tetragonal InAlP2 (space group P-4m2), B_P center
functional: DD-RSH-CAM
shortest B–Al bond length, q = 0: 2.14 Å
off-centre displacement of the B atom at charge 0: 0.23 Å
shortest B–Al bond length, q = -1: 2.12 Å
off-centre displacement of the B atom at charge -1: 0.12 Å
shortest B–Al bond length, q = -2: 2.09 Å
off-centre displacement of the B atom at charge -2: 0.03 Å

cubic Al8SbAs7 (space group F-43m), B_As center, ordered compound, not a random alloy, Wyckoff site 4b, 4 × Al at d_avg = 2.48 Å
functional: DFT-r2SCAN
shortest B–Al bond length, q = -2: 2.10 Å
off-centre displacement of the B atom at charge -2: 0.02 Å